Simulation summary

* orthorhombic Al2Ba3Ge3 (space group Pnma, orthorhombic), (2 0 1) surface plane: r2SCAN (remark: perhaps lowered by a distortion) specific surface energy 0.59 J/m2
* triclinic MnGa7B8F32 (space group P1, triclinic), (1 -1 0) surface plane: r2SCAN (remark: perhaps lowered by a distortion) specific surface energy 0.16 J/m2
* ScAu2 (space group I4/mmm), (112) surface: r2SCAN specific surface energy 1.38 J/m2
* tetragonal Be2MoTa2 (space group P4/mbm, tetragonal), (3 1 0) surface plane: r2SCAN specific surface energy 3.16 J/m2
* triclinic Sr16GeSi7O32 (space group P1, triclinic), (1 0 1) surface plane: r2SCAN specific surface energy 0.98 J/m2
* triclinic Ag4Ta7AsF48 (space group P1, triclinic), (0 0 1) surface plane: r2SCAN+D4 specific surface energy 0.15 J/m2
* monoclinic Cr12Ba17NaS36 (space group C2, monoclinic), (3 1 0) surface plane: r2SCAN specific surface energy 0.59 J/m2
* orthorhombic AuZr3S (space group Cmcm, orthorhombic), (0 1 1) surface plane: r2SCAN+rVV10 specific surface energy 1.79 J/m2
* orthorhombic MoNbTi (space group Fmm2, orthorhombic), (1 1 3) surface plane: r2SCAN specific surface energy 2.32 J/m2
* hexagonal TcSc3 (space group P63/mmc, hexagonal), (20-21) surface plane: r2SCAN specific surface energy 1.16 J/m2
* rhombohedral MoV3O6 (space group R3, rhombohedral), (01-12) surface plane: r2SCAN specific surface energy 1.41 J/m2
* Cu2Ga2SeS3 (space group C2), (20-1) surface: r2SCAN+rVV10 specific surface energy 0.70 J/m2